First-principles data

Ni2AuZn (Cmmm); PBEsol; Hill shear modulus: 58.94 GPa; modulus of elasticity (Hill average): 159.9 GPa; unscreened plasma energy averaged over polarisation directions: 4.871 eV; ρ × λ (directional average): 10.64 10⁻¹⁶ Ω m²; ν (Hill average): 0.356; isotropic aggregate VP: 4.616 km/s
Gd2Co2Si3Ge3 (C2, no. 5); r²SCAN; E_form: -0.53 eV atom⁻¹
MgAg2SiS4 (I-42m, no. 121), at 4 GPa; r²SCAN; volume: 20.5 A^3/atom
stannite Ag2CdGeSe4; r²SCAN (remark: doubtful: the gap is so narrow that the bands may be inverted); electron band mass: 0.06 m0
SrPtZnAl2 (I4mm, no. 107); vdW-DF-C09; volume: 20.1 A^3/atom
Mg2ScSn (P4/mmm, no. 123), (001) in-plane biaxial strain of +2.4%; PBEsol (remark: without LO-TO splitting); top zone-centre optical mode: 264 1/cm
CrAu3 (Pm-3m); r²SCAN; D(E) averaged from about 0.2 eV below to about 0.2 eV above EF: 0.336 states/eV per atom; avg. Fermi velocity vF: 6.782 10⁵ m/s; spin polarisation in the vicinity of the Fermi level: -15.18 %; largest on-site spin moment: 4.076 μ_B
CsMg4PAs2 (P4/mmm), +1% biaxial strain in the (100) plane; PBEsol (remark: without LO-TO splitting); top zone-centre optical mode: 314 1/cm
Al3P2Sb (I-4m2, no. 119); HSE06; calculated VBM–CBM gap: 1.63 eV
HfTiSi (P4/nmm, no. 129), +2.4% axial strain in the [110] direction; PBEsol (remark: without LO-TO splitting); top zone-centre optical mode: 364 1/cm
Ca2Mg2AsSe2Cl (Imm2); PET-OMAD-S (machine-learned potential); Hill shear modulus: 29.62 GPa; modulus of elasticity (Hill average): 73.43 GPa; highest zone-center phonon frequency of the computed cell: 277.1 1/cm; formation energy referenced to the I4/mmm phases of Ca4AsSe2Cl and Mg4AsSe2Cl: 28.34 meV atom⁻¹; ν (Hill average): 0.240; isotropic aggregate VP: 4.903 km/s
NaLiAgBi (F-43m, no. 216); r²SCAN; D(E) averaged from about 0.2 eV below to about 0.2 eV above EF: 0.013 states/eV per atom